r2SCAN meta-GGA gives AgZn$_2$GaSe$_4$ [I$\bar{4}$2m, No. 121] a shortest Ga–Se distance of 2.42 Å, a shortest Zn–Se distance of 2.47 Å and a shortest Ag–Se distance of 2.62 Å.
r2SCAN meta-GGA gives monoclinic Nb$_{12}$O$_{29}$ a shortest Nb–O distance of 1.75 Å.
r2SCAN meta-GGA gives NbCoP [Pnma] a shortest Co–P distance of 2.25 Å and a shortest Nb–P distance of 2.57 Å.
r²SCAN+rVV10 predicts that LuScS$_2$Cl$_2$ [Pmm2, No. 25] has a shortest Sc–Cl distance of 2.51 Å, a shortest Lu–Cl distance of 2.58 Å and a shortest Sc–S distance of 2.59 Å.
r2SCAN meta-GGA predicts that Sc$_6$As$_2$S [C2/m, No. 12] has a shortest Sc–S distance of 2.50 Å and a shortest Sc–As distance of 2.79 Å.
r2SCAN meta-GGA gives SrLa$_3$Cr$_4$O$_{12}$ [Cm, No. 8] a shortest Cr–O distance of 1.93 Å, a shortest La–O distance of 2.43 Å and a shortest Sr–O distance of 2.50 Å.
r²SCAN+rVV10 gives CsCaBiO$_3$ [P2$_1$/m, No. 11] a shortest Bi–O distance of 2.04 Å, a shortest Ca–O distance of 2.23 Å and a shortest Cs–O distance of 2.84 Å.
r2SCAN meta-GGA gives Ag$_6$SiO$_4$(SO$_4$) [I4$_1$/amd, No. 141] a shortest S–O distance of 1.48 Å, a shortest Si–O distance of 1.64 Å and a shortest Ag–O distance of 2.19 Å.